First-principles data

r2SCAN+rVV10 predicts that the reaction [C5H7O2]* + MoCl5 → Cl* + [C5H7O2]MoCl4* at a full inhibitor layer of acetylacetone (enol) (bound by Hacac + OH* → C5H7O2* + H2O; 2.8 per nm²), less one molecule per cell, on Cu2O(100) with a bridging OH density of 5.6 nm⁻², as a model of the native oxide on Cu (1.43 nm² of surface per supercell) (remark: its electronic state is in doubt) has a QTAIM charge of the reacting Cu atom at the transition state of 0.59 e, a QTAIM charge of the reacting O atom at the transition state of -1.16 e, a QTAIM charge of the reacting Mo atom at the transition state of 1.85 e and a QTAIM charge of the reacting Cl atom at the transition state of -0.59 e.
rev-vdW-DF2 predicts that the band of the antisymmetric Si-O stretch of O bonded to C and Si (mixed with the skeletal bend at Si bonded to C, two O and Si; one mode per cell) at the reacting site after the step Si-H* + Si(nPr)(OMe)3 → Si-Si(nPr)(OMe)2* + MeOH on dimerized Si(100) slab (2×1 reconstruction, one terminal H per dimer atom) (computational cell 1.2 nm² in area) (remark: not checked against measurements; the product may have lower forms) has an infrared intensity per cell for polarization perpendicular to the surface of 1.4 km/mol.